{"compound": "K2AgCuF6", "space_group": "P4/mbm", "method": "r2SCAN", "E_form [eV atom⁻¹]": -2.23}
{"compound": "LiFeMoO4", "space_group": "Imma", "method": "r2SCAN+U", "total magnetic moment per atom [μ_B/atom]": 0.43}
{"compound": "Ta2Co3Ir", "space_group": "P-3m1", "method": "PBE", "E_form [eV atom⁻¹]": -0.33}
{"compound": "thiospinel CuTi2S4", "method": "r2SCAN", "largest local moment [μ_B]": 0.31, "saturation magnetisation μ_0M_s [T]": 0.07, "abs(P(E_F)) [%]": 55, "min(E_non-FM) − E_FM [meV per magnetic atom]": 7}